compound & space group & system & theory & remark & result \\
\hline
β-oxygen & - & -2% biaxial strain in the (0001) plane & HSEsol & doubtful & hole mass (harmonic mean over directions) 4.580 m_e \\
Ruddlesden–Popper Sr₃Ti₂O₇ & - & -3% biaxial strain in the (110) plane & DFT-PBEsol & - & hole mass (harmonic mean over directions) 1.358 m_e; energy relative to the unstrained cell 24.67 meV/atom; mean in-plane stress, positive in tension -10.59 GPa \\
CCl₃F₃Sn & C2/m & - & HSE06+D3(BJ) & doubtful & electron effective mass 2.32 m_e \\
NiNbGe2 & P4/nmm & spins ferromagnetic & AM05 & - & magnetic moment 0.06 μB/atom \\
Mg₂RhCuO₆ & R3 & +1% uniaxial strain along [11-20] & SevenNet-l3i5 (machine-learned potential) & - & volume 10.4 Å³/atom \\
BaAs₂O₆ & C2/c & -0.75% uniaxial strain along [001] & DFT-PBEsol & - & electron effective mass 0.47 m_e \\
ordered Al₀.₅Ga₀.₅N & P3m1 & P3m1 order with 38% unlike pairs & DFT-PBEsol & - & formation energy -1.07 eV/atom \\
Hg2Zn5S7 & I-4m2 & - & DFT-PBEsol & without LO-TO splitting & highest zone-center phonon 323 cm-1 \\
CuCoF₄ & Immm & - & DFT-PBEsol & - & formation energy -1.59 eV/atom \\
NpSi₃ & P4/mmm & +2.4% biaxial strain in the (001) plane & OFR2 & - & density of states within about 0.4 eV of the Fermi level 0.990 states/eV per atom; largest spin moment on one atom 2.702 μB; energy relative to the unstrained cell 13.02 meV/atom; mean in-plane stress, positive in tension 5.295 GPa \\
Li₃GaTe₄ & I4̄2m & - & DFT (r2SCAN) & doubtful: two programs disagree under PBEsol & volume 29.3 Å³/atom \\
HfZr₂Mn₃ & P3̄m1 & no spin & DFT-PBEsol & - & volume 15.4 Å³/atom \\